First-principles data

r²SCAN run on Ag2GaAl2 in P-3m1 finished: spectral width of the hyperbolic regime = 0.00 eV, average interband dielectric loss factor ε″ over the 800–2500 nm band = 97
r²SCAN run on V3GeC in Cmcm finished: spectral width of the hyperbolic regime = 0.00 eV, average interband dielectric loss factor ε″ over the 800–2500 nm band = 44
r²SCAN run on lanthanum scandium iridium germanide (La2ScIr3Ge4) in P-4m2 finished: spectral width of the hyperbolic regime = 0.00 eV, average interband dielectric loss factor ε″ over the 800–2500 nm band = 30
r²SCAN run on CrB-type ScGa finished: spectral width of the hyperbolic regime = 0.00 eV, average interband dielectric loss factor ε″ over the 800–2500 nm band = 26
r²SCAN run on intermetallic La2Pd4InGa in P-3m1 finished: spectral width of the hyperbolic regime = 0.00 eV, average interband dielectric loss factor ε″ over the 800–2500 nm band = 26
r²SCAN run on intermetallic ScHf2Pd9 in P4/mmm finished: spectral width of the hyperbolic regime = 0.00 eV, average interband dielectric loss factor ε″ over the 800–2500 nm band = 4.4
r²SCAN run on intermetallic TbPt2In in P63/mmc finished: spectral width of the hyperbolic regime = 0.00 eV, average interband dielectric loss factor ε″ over the 800–2500 nm band = 38
r²SCAN run on Sr2Cu4InGa3 in P-4m2 finished: spectral width of the hyperbolic regime = 0.00 eV, average interband dielectric loss factor ε″ over the 800–2500 nm band = 35
r²SCAN run on intermetallic Mg4TiRh5 in P4/mmm finished: spectral width of the hyperbolic regime = 0.00 eV, average interband dielectric loss factor ε″ over the 800–2500 nm band = 32
r²SCAN run on UNbB4 in P6/mmm finished: spectral width of the hyperbolic regime = 0.00 eV, average interband dielectric loss factor ε″ over the 800–2500 nm band = 51
r²SCAN run on CaNiRh2C in P4/mmm finished: spectral width of the hyperbolic regime = 0.00 eV, average interband dielectric loss factor ε″ over the 800–2500 nm band = 34
r²SCAN run on intermetallic Y2ScAu6 in C2/m finished: spectral width of the hyperbolic regime = 0.00 eV, average interband dielectric loss factor ε″ over the 800–2500 nm band = 31
r²SCAN run on intermetallic Mg2Zr2Pd3 in R3m finished: spectral width of the hyperbolic regime = 0.00 eV, average interband dielectric loss factor ε″ over the 800–2500 nm band = 49
r²SCAN run on intermetallic SrNi2Ga5 in Immm finished: spectral width of the hyperbolic regime = 0.00 eV, average interband dielectric loss factor ε″ over the 800–2500 nm band = 40
r2SCAN+rVV10 run on RuIBr2 in Amm2 finished: spectral width of the hyperbolic regime = 0.00 eV, average interband dielectric loss factor ε″ over the 800–2500 nm band = 1.3
r²SCAN run on intermetallic SrMg2Au2 in I4/mmm finished: spectral width of the hyperbolic regime = 0.00 eV, average interband dielectric loss factor ε″ over the 800–2500 nm band = 37
r2SCAN+rVV10 run on strontium rhodium silicide (SrRhSi) in P4/nmm finished: spectral width of the hyperbolic regime = 0.00 eV, average interband dielectric loss factor ε″ over the 800–2500 nm band = 19
r²SCAN run on intermetallic La8AuSn2 in C2/m finished: spectral width of the hyperbolic regime = 0.00 eV, average interband dielectric loss factor ε″ over the 800–2500 nm band = 44
r²SCAN run on YbCuGa3 in C2/m finished: spectral width of the hyperbolic regime = 0.00 eV, average interband dielectric loss factor ε″ over the 800–2500 nm band = 45
r²SCAN run on barium nickel arsenide (BaNi2As4) in Immm finished: spectral width of the hyperbolic regime = 0.00 eV, average interband dielectric loss factor ε″ over the 800–2500 nm band = 26
r²SCAN run on intermetallic Sr2PdZn2 in Amm2 finished: spectral width of the hyperbolic regime = 0.00 eV, average interband dielectric loss factor ε″ over the 800–2500 nm band = 30
r²SCAN run on Ba3CaSb2O6 in P-3m1 finished: spectral width of the hyperbolic regime = 0.34 eV, average interband dielectric loss factor ε″ over the 800–2500 nm band = 3.9
r²SCAN run on intermetallic Y4IrPd3 in Pmm2 finished: spectral width of the hyperbolic regime = 0.00 eV, average interband dielectric loss factor ε″ over the 800–2500 nm band = 23
r²SCAN run on intermetallic Ta3W2Rh in P4/mmm finished: spectral width of the hyperbolic regime = 0.00 eV, average interband dielectric loss factor ε″ over the 800–2500 nm band = 52
r²SCAN run on Sr2Pd4In3Bi in P-4m2 finished: spectral width of the hyperbolic regime = 0.00 eV, average interband dielectric loss factor ε″ over the 800–2500 nm band = 45
r²SCAN run on SrPd2InGe in P4/nmm finished: spectral width of the hyperbolic regime = 0.00 eV, average interband dielectric loss factor ε″ over the 800–2500 nm band = 35
r²SCAN run on intermetallic Sc2Ni3Al in P63/mmc finished: spectral width of the hyperbolic regime = 0.00 eV, average interband dielectric loss factor ε″ over the 800–2500 nm band = 38
r²SCAN run on intermetallic Sc3HfIr12 in P4/mmm finished: spectral width of the hyperbolic regime = 0.00 eV, average interband dielectric loss factor ε″ over the 800–2500 nm band = 53
r²SCAN run on intermetallic Mg2Pt2In in Immm finished: spectral width of the hyperbolic regime = 0.31 eV, average interband dielectric loss factor ε″ over the 800–2500 nm band = 18
r²SCAN run on HfZn3 in P63/mmc finished: spectral width of the hyperbolic regime = 0.00 eV, average interband dielectric loss factor ε″ over the 800–2500 nm band = 31
r²SCAN run on intermetallic Mg2Ag5Sn2 in Amm2 finished: spectral width of the hyperbolic regime = 0.00 eV, average interband dielectric loss factor ε″ over the 800–2500 nm band = 44
r2SCAN+rVV10 run on intermetallic CaMgBi in I4/mmm finished: spectral width of the hyperbolic regime = 0.00 eV, average interband dielectric loss factor ε″ over the 800–2500 nm band = 6.6